Calculated properties

compound  symmetry  case  functional  remark  result
HfZrO4  Pc  Ta on Hf's site, polar orthorhombic phase, Hf and Zr in alternate (001) planes, charge 0, spin 1/2, about C1 symmetry, nucleus: Zr with 7 O at 2.04 to 2.26 Å, 3.46 Å from the atom with the most spin  DFT-HSE06  hardly checked against measurements for such a metal; the isotropic part is numerically unsure by about 3 MHz; the isotropic part lacks core polarization  smallest-magnitude principal value of the ⁹¹Zr hyperfine tensor -6.93 MHz; ⁹¹Zr hyperfine interaction tensor eigenvalue of second-largest magnitude -7.27 MHz; largest-magnitude principal value of the ⁹¹Zr hyperfine tensor -8.22 MHz
IrSi  Pnma  Ag at an interstitial site  DFT-r2SCAN  not checked against measurements; it pushes an atom of Ir off its site  solution energy of Ag relative to bulk Ag 2.97 eV
amorphous In-Ga-Zn oxide (In:Ga:Zn = 4:1:1)  -  O atom (neighbours In at 2.19 Å (which has 5 O), In at 2.25 Å (5 O), In at 2.29 Å (5 O), In at 2.32 Å (6 O); 1.68 Å from the defect) at an O vacancy (charge +2; the missing O was bonded to 4 In; nearest metals In at 2.0 Å, In at 2.3 Å, In at 2.5 Å, In at 2.6 Å and In at 3.1 Å)  HSE06 on r2SCAN geometries  such values missed their lab check; a learned potential made the glass; includes a lasting rearrangement of the glass  oxygen-17 quadrupolar coupling C_Q -1.06 MHz; quadrupolar asymmetry parameter ηQ 0.54
4H-SiC(000-1) with one H per top C atom, after an uptake of 12.2 H nm⁻²  -  removal of one surface atom as CH4(g), A = 0.98 nm² per surface cell  HSE06//r2SCAN+rVV10  not checked against measurements; a rebuilt layer, which a real surface needn't reach; an upper bound; on the hexagonally stacked one of this polytype's two terraces  energy of removal at the most favourable site found, using surface ligands where any are needed 3.50 eV
gas-phase conversion of IrCl3 to Ir(HCOO)Cl2 via protonolysis by HCOOH with release of HCl  -  -  ωB97M-V//ωB97X-D3(BJ)  this method missed its lab check on transition metals' reaction enthalpies; strong spin-orbit coupling is left out  enthalpy of reaction at 298 K -28.9 kJ/mol; reaction free energy ΔG at 100 °C and 1 bar -14.2 kJ/mol; reaction free energy ΔG at 200 °C and 1 bar -10.6 kJ/mol; reaction free energy ΔG at 300 °C and 1 bar -7.3 kJ/mol; reaction free energy ΔG at 400 °C and 1 bar -4.1 kJ/mol
CaMgSi2O6 in the amorphous state  -  one triplet O2 molecule, in the limiting constriction of one cell, whose centre lies 1.91 Å from the nearest atom of the undistorted network, shortest contact 2.16 Å for O···Mg  PBE0-D3(BJ) on r2SCAN+rVV10 geometries  not checked against measurements; a learned potential made the glass; bonds of the glass change; the search can miss sites where the gas takes an electron or reacts; what the saddle joins is unconfirmed; one of the path's saddles is unconfirmed, so the barrier may be too low; the top is approximate, as no saddle converged  permeation barrier (highest point on the lowest-barrier path through the glass, relative to the free gas) 1.81 eV; percolation barrier for diffusion through the glass, measured from the deepest site 1.66 eV
hexagonal La2O3  P-3m1  complex of F on the O site and a missing O atom, ground-state configuration in each charge state  DFT-r2SCAN  the spin is unsure; not checked against measurements  ΔV_rel (q = -3, EF = EV) 11.1 Å3; relaxation volume in charge state -3 with the Fermi level at the conduction band minimum 10.2 Å3
m-ZrO2  -  complex of F on the O site and La on the Zr site, ground-state configuration in each charge state  DFT-HSE06  not checked against measurements  formation energy change ΔE_form of the defect in charge state 0 for a -1.5% hydrostatic change in cell volume 256 meV; formation energy change ΔE_form of the defect in charge state 0 for a +1.5% hydrostatic change in cell volume -276 meV; change in defect formation energy at -2% biaxial strain in the (001) plane for charge state 0 411 meV; change in defect formation energy at +2% biaxial strain in the (001) plane for charge state 0 -501 meV; formation energy relative to the unstrained crystal at -1% strain under [100] uniaxial stress, defect charge 0 85 meV; formation energy relative to the unstrained crystal at +1% strain under [100] uniaxial stress, defect charge 0 -98 meV